DFT results

- clean (100) surface of TiN, reaction Ru(dmbd)(CO)3 → RuC9H10O3* (in which its C bonds to the surface's N; Ru(dmbd)(CO)3 = tricarbonyl(2,3-dimethylbutadiene)ruthenium), 1.16 nm² periodic slab model: r2SCAN+rVV10 C–N separation at the saddle point for the bond that forms 1.77 Å, lower bound on the magnitude of the imaginary vibrational frequency at the transition state 409 cm⁻¹